Computed values

Task: estimate the HSEsol result for LuCuSe<sub>2</sub> in P3m1, no. 156 (remark: without LO-TO splitting).
Answer: highest phonon wavenumber at q = 0 (without LO–TO splitting) 232 cm⁻¹